According to HSE, the BaYPd₂Ga₂(112̄0) surface (P3̄m1, no. 164) (6.8 Å thick layer) (remark: doubtful: it includes the strain energy of another functional's geometry) has a surface energy σ of 0.97 J/m².

According to HSE03, the Cd₄ZnS₃Se₂(010) surface (Cm, no. 8) (4.1 Å thick layer) has a calculated band gap E_g of 2.89 eV.